Computed values

DFT (r2SCAN) gives amorphous indium zinc oxide (1:2 In:Zn) with one O replaced by Cl (remark: a learned potential made the glass; not checked against measurements; the sites that gave a value needn't be typical; some of the neutral vacancies are shallow in r2SCAN, and may ionise in a larger cell) a standard deviation over sites of the Fermi level, counted upwards from the conduction band minimum, at which the ion takes two electrons and parts into a neutral O vacancy and a distant ion (charge +1) of 0.21 eV.

r²SCAN+rVV10 predicts that the etch step (*N)SiF3 + SF4(g) → *N(SF3) + SiF4(g) (SF4 breaking the last Si-N back bond; once the site has reacted with 2 HF; the site also has a dative bond) on β-Si<sub>3</sub>N<sub>4</sub>(0001) with NH<sub>2</sub> and NH coverages of 6.0 and 6.0 nm⁻² (supercell cross-section 1.50 nm²) (remark: other bonds change too; the reference surface relaxed to a lower form) has a zero-point correction to the reaction energy (from the separated reactants to the separated products) of -0.03 eV.

HISS gives a V<sub>Al</sub>-Si<sub>Al</sub> pair in wurtzite AlN (space group P6<sub>3</sub>mc) (spin magnetic moments of 1 and 0 μB in charge states -1 and -2, respectively, metastable in charge state -1) a mass-weighted displacement ΔQ between the charge states (-1/-2) of 1.31 amu^½ Å and a largest displacement of an atom between the charge states (-1/-2) of 0.13 Å.

PBEsol ΔSCF on r²SCAN+rVV10 geometries gives an N atom (bonded to Ta of the surface) of adsorbed atomic N on distorted, bare (100) slab of cubic TaN (areal coverage of 0.65 per square nanometer) (remark: its lab check passed, but had no case like this; the thin slab distorts; the surface is metastable, as it has a lower form; the slab is probably too thin, so it may be 0.4 eV off; a bond of the surface opens) a core-level N 1s binding energy (from the Fermi level, calibrated to one measured line) of 395.02 eV and a core-level N 1s binding-energy shift (relative to the substrate's own line) of -3.62 eV.

RPBE on rescaled rev-vdW-DF2 geometries predicts that Si on one Ti site 2.2 Å below the TiN(100) surface (remark: the same calculation in rev-vdW-DF2 missed its lab check on pure metals; run without spin, though it may be magnetic) has a substitution energy (Si taken from solid Si, Ti returned to solid Ti) of 3.85 eV.

RPBE on rescaled PBEsol geometries predicts that the step along [1-210] (that of faces tilted towards (10-10)) on the (10-11) surface of Co (space group P6<sub>3</sub>/mmc) ((40-43) vicinal slab, no reconstruction, step height 1 layer, terrace width 17.0 Å, short first interlayer spacing on the terrace, second-lowest-energy step-edge termination (PBEsol), minimum coordination number 6 at Co) (remark: such dipoles came out smaller than the few measured ones) has a step dipole moment per period (positive if it lowers the work function) of 0.201 D.

DFT (r2SCAN) gives a regular Ge-Ge bond with added 2 H near the interface of GeO2 on Ge(001) (1.1 Å into the Ge from interface 1) (remark: one site in one model; one charge is only metastable; the passivant doesn't stay bonded at the defect; its depth differs with its charge; the same calculation in HSE06 missed its lab check) a transition level above valence band of Ge (+2/0) of -0.04 eV.

HSE06 ΔSCF on r²SCAN+rVV10 geometries gives a C atom (in C2H5S; bonded to 2 H, C and S) of reacted EtSH (split into C2H5S (on Al) and H (on O)) on pristine (1-102) facet of α-phase Al<sub>2</sub>O<sub>3</sub> (areal coverage of 0.82 per square nanometer) (remark: not checked against measurements; other products may be lower) a core-level C 1s binding-energy shift (relative to C bonded to 2 H, C and S in gaseous EtSH) of -1.27 eV.

harmonic transition-state theory on r²SCAN+rVV10//rev-vdW-DF2 gives CH<sub>3</sub>OH* dissociation to CH<sub>3</sub>O* and H* on Rh(111) with 1.9 preadsorbed methylcyclopentadienyl groups per nm² (cell cross-section 1.57 nm^2) (remark: the same calculation in rev-vdW-DF2 missed its lab check on clean surfaces' barriers; the slab's lower magnetic state isn't used) a log10 of the forward rate constant in s⁻¹ (200 °C) of 7.1, a log10 of the forward rate constant in s⁻¹ (300 °C) of 7.8, a log10 of the forward rate constant in s⁻¹ (400 °C) of 8.3 and a log10 of the backward rate constant in s⁻¹ (300 °C, per site at unit coverages) of 5.9.

r²SCAN+rVV10 predicts that the band of the antisymmetric Si-C stretch of CH3 bonded to Si (mixed with the rock of CH3 bonded to Si; 2 modes per cell) at the reacting site after the step Si-H* + SiMe3(NMe2) → Si-SiMe3* + HNMe2 on Si(110), with one H on each top Si atom (1.3 nm² cell) (remark: the product may have lower forms) has a harmonic wavenumber (intensity-weighted mean) of 691 cm-1 and a harmonic wavenumber with D in place of H of 545 cm-1.

DFT (r2SCAN) predicts that OsAl (space group Pm-3m) (remark: not checked against measurements) has a bulk ballistic conductance per area at 300 K (along [010]) of 1.26 ×10¹⁵ S/m².

HSE06-D3(BJ) on r²SCAN+rVV10 geometries predicts that ZrSSe (Se/Zr/S, bottom to top) atop monolayer HfSe<sub>2</sub>, AbC CaB stacking (stacking sequence read from the bottom up, capital letters denote anions, lattice-matched by strain) (remark: not checked against measurements; sensitive to the layer spacing, which this method didn't relax) has an energy relative to AbC AbC stacking of 137.99 meV per unit cell.

DFT (r2SCAN) predicts that an O atom (bonded to 2 In and 2 Zn; 2.96 Å from the defect) at interstitial H (charge -1; as H on metal; nearest metals In at 1.9 Å, In at 2.0 Å, In at 2.2 Å, In at 3.0 Å and Zn at 3.3 Å) in amorphous indium zinc oxide with an atomic In:Zn ratio of 2:1 (remark: not checked against measurements; a learned potential made the glass; usually not the lowest form at this charge; includes a lasting rearrangement of the glass; without the cell's charged background, about 0.2 eV higher per unit of positive charge; with the core hole its sign may differ) has an initial-state O 1s binding-energy shift (relative to its element's mean in the defect-free film) of -0.07 eV and an initial-state O 1s binding-energy shift (relative to the same atom without the defect) of 0.04 eV.

r²SCAN on HSE06 geometries predicts that a V<sub>O</sub>-W<sub>Hf</sub> pair in HfO<sub>4</sub>Zr (space group Pc) (polar orthorhombic phase, Hf and Zr in alternate (001) planes, charge -1, spin 1/2, on the O site with 1 Hf and 2 Zr at a mean 2.11 Å, about C1 symmetry, nucleus: Zr with 6 O at 2.15 to 2.40 Å and 1 W at 2.81 Å, 2.81 Å from the atom with the most spin) (remark: hardly checked against measurements for such a metal; this charge is never the stable one; the ground state is unsure; the isotropic part lacks core polarization; in a test radical the isotropic part was over 25% off the all-electron value) has an axial ⁹¹Zr hyperfine coupling b (A∥ = a + 2b) of 1.72 MHz.

transition-state theory on r²SCAN+rVV10 gives the reaction Al-O + H2O → Al-OH + H-O of one molecule with one Al-O bond in a-LaAlO<sub>3</sub> (scission of one typical 1.78 Å bond, first shell of attacked Al: 4 O, of departing O: 2 Al + 1 La, O-centered angles involving this bond 114° and 122°) (remark: not checked against measurements; a learned potential made the glass; other bonds change too; may be several orders of magnitude too high; the search is unsure in glasses with a metal; no tunnelling or back reaction) a log10 of the rate per bond in s⁻¹ (in equilibrium with the gas at 1 bar, 25 °C) of -14.0.

r²SCAN+rVV10 gives the reaction Si-CH3 + CH3OH → Si-OCH3 + CH4 of one molecule with one Si-CH3 bond in porous OSG (SiCOH) with CH3/Si = 2/3 (Si<sub>27</sub>C<sub>18</sub>O<sub>45</sub>H<sub>54</sub> cell) (saddle-point configuration for a single 1.84 Å bond chosen for a low saddle-point energy, nearest neighbours 3 O and 1 C for the attacked Si, 3 H and 1 Si for the leaving C, angles to the bond at the latter 111°, 111° and 112°) (remark: the glass is a bond-switching model) an imaginary wavenumber with the rest of the glass held still of 1036 cm-1, a distance from the attacked Si to the leaving C of 2.20 Å, a distance from the attacked Si to the molecule's O of 1.79 Å, a distance from the molecule's O to the transferred H of 1.10 Å and a distance from the leaving C to the transferred H of 1.50 Å.

RPBE predicts that the CoSi(001) (B20) / TiN(111) (B1, N-terminated, 7 atomic planes) / CoSi(001) (B20) stack (bottom-to-top order, 5:12:5 commensurate interface supercell (surface cells per layer), max. strain 2.4%, layer-to-layer twist of close-packed rows 7°, then 7°) (remark: the same calculation in r2SCAN missed its lab check; an idealized interface) has a work of adhesion (between the lower CoSi and the TiN) of 1.06 J/m².

r²SCAN+rVV10 predicts that the removal of one surface atom as SiCl4(g) on initially bare Si0.5Ge0.5(100), with buckled dimers (p(2×2)), after adsorbing 6.5 Cl per nm² (1.23 nm² cell) (remark: not checked against measurements; an upper bound; one random arrangement of the alloy) has a removal energy (at the easiest site found, with any ligands taken from the surface) of 3.44 eV.

PBEsol + Kubo-Greenwood predicts that randomly placed Co atoms on Cu sites in Cu (space group Fm-3m) (2.9 per 100 lattice sites, begun with parallel moments, atoms at rest, averaged over directions) (remark: functionals differ widely on it; a cell was relaxed with other moments than it ended with) has a residual resistivity of one spin channel alone (spin parallel to the starting moments) of 3.1 μΩ cm and a residual resistivity of one spin channel alone (spin antiparallel to the starting moments) of 50 μΩ cm.

DFT (PBEsol) gives Ca/Zr co-substituted wurtzite AlN with cation-site fractions of 8.33% Ca and 8.33% Zr ((0001) epitaxial film, -3% biaxial strain, alloy modeled by one Al<sub>40</sub>Ca<sub>4</sub>Zr<sub>4</sub>N<sub>48</sub> SQS, polarization reversal of 48 formula units along the lowest path found without constraints) (remark: not checked against measurements) a switching barrier of 74.8 meV per formula unit.

DFT (PBEsol) gives the band of the wag of CH2 bonded to C and N (mixed with the umbrella of CH3 bonded to C; 2 modes per cell) at the reacting site before the step O-H* + O-SiH2(NEt2)* → (O)2SiH2* + HNEt2 (earlier: SiH2(NEt2)2 binds at O-H and loses NEt2 as HNEt2) on amorphous InGaZnO<sub>4</sub> surface model (OH coverage = 6.9 nm⁻²) (supercell cross-section 1.2 nm²) (remark: not checked against measurements; one small patch, and a learned potential made the glass; rough, from few k-points) an infrared intensity (per cell, summed over both in-plane directions) of 30 km/mol.

CCSD(T)//ωB97X-D3(BJ) gives the gas-phase dissociative ionization e⁻ + ZnCpMe → ZnMe + Cp⁺ + 2 e⁻ (remark: not checked against measurements) a thermochemical threshold energy at 0 K of 11.78 eV.

TASK predicts that In on Hf's site near the interface of amorphous HfO2 on amorphous InGa3Zn2O8 (1.4 Å into the amorphous HfO2 from interface 2, at a site bonded to 6 O) (remark: one site in one model; a metastable level in HSE06; the glass itself may hold the carrier; the same calculation in HSE06 missed its lab check) has a transition level above valence band of amorphous InGa3Zn2O8 (0/-1) of 0.05 eV.

PBE0-D3(BJ)//ωB97X-D3(BJ) predicts that the gas-phase formation of Ti(CH<sub>3</sub>)F<sub>3</sub> and In(CH<sub>3</sub>)<sub>2</sub>F from TiF<sub>4</sub> and In(CH<sub>3</sub>)<sub>3</sub> via ligand exchange (remark: not checked against measurements) has a reaction enthalpy at 298 K of 68.0 kJ/mol.